First-principles data

Within r2SCAN+rVV10, H-adsorbed NiAl(110) (θ = 26.0 H/nm², initially adsorbate-free surface) (surface unit cell of 0.92 nm²) (remark: a rebuilt layer, which a real surface needn't reach) is found to have a mean Bader charge before modification of surface Ni bonded to 1 H of the added atoms of -1.76 e, a mean net atomic charge (Bader) after modification, surface Ni with 1 added H neighbors of -1.62 e, a mean Ni–Al back-bond length before modification, for back bonds that stay intact, surface Ni bonded to 1 of the added H of 2.480 Å and a mean bond distance from surface Ni carrying 1 added H to its back-bonded Al neighbours, intact bonds, after modification of 2.477 Å.
fluorinated m-HfO₂(001) (7.6 bridging F nm⁻²) after exchange of 2.8 O nm⁻² for 2 F apiece (surface unit cell of 1.05 nm²) was studied in r2SCAN+rVV10 (remark: a rebuilt layer, which a real surface needn't reach; the starting surface has a lower form), where its mean Bader charge before modification of surface Hf bonded to 1 F of the added atoms equals 2.74 e, its mean net atomic charge (Bader) after modification, surface Hf with 1 added F neighbors equals 2.80 e, its average length of intact back bonds to F and O before modification, for surface Hf that bonds to 1 added F equals 2.144 Å and its mean bond length of the unbroken Hf–F and Hf–O backbonds after surface modification (surface Hf bound to 1 of the added F atoms) equals 2.116 Å.